Within r²SCAN+rVV10, Sb14Te13S8 (R-3) is found to have an energy of the cheapest swap of two unlike atoms of 0.93 eV.
Within PBEsol, BiScO4 (P2/c) is found to have a shear modulus of 63 GPa and a Young's modulus of 165 GPa.
Within r²SCAN+rVV10, RbCu2I3 (Cmcm) is found to have a density of 4.92 g/cm³, an energy above competing phases of 13 meV/atom and a cohesive energy of 2.91 eV/atom.
Mg5Rh6Sb (Immm) was studied in r²SCAN+rVV10, where its elongation of the equilibrium shape equals 1.02, its flatness of the equilibrium shape equals 1, its mean surface energy of the equilibrium shape equals 2.003 J/m², its formation energy of a 5 nm particle equals -0.345 eV per atom and its sphericity of the equilibrium shape equals 0.93.